Simulation summary

We ran DFT (LDA) on CrGa in Pm3̄m and found that its magnetic moment per atom is 0.00 μB per atom.